{"compound": "α-PbO2-type TiO2 with 1 Y for Ti and 1 F for O in 8 formula units", "system": "lowest arrangement found, stress-free", "method": "PBEsol", "remark": "the same calculation in r2SCAN+rVV10 missed its lab check; the α-PbO2-type cell is partly reconstructed; these methods wrongly put other TiO2 phases below rutile; the α-PbO2-type cell's phonons weren't tested", "total energy with respect to the rutile phase [meV per formula unit]": -28.0}